{"formula": "orthorhombic perovskite GdGaO3(1 0 0) surface", "xc": "r2SCAN", "remark": "about 0.7 eV less on a face of like energy", "ionization potential (semilocal DFT) [eV]": 6.95, "χ (semilocal DFT) [eV]": 2.30}
{"formula": "Sc6SeO12(0001) surface", "sg": "No. 148", "xc": "r2SCAN", "ionization potential (semilocal DFT) [eV]": 7.20, "χ (semilocal DFT) [eV]": 3.85}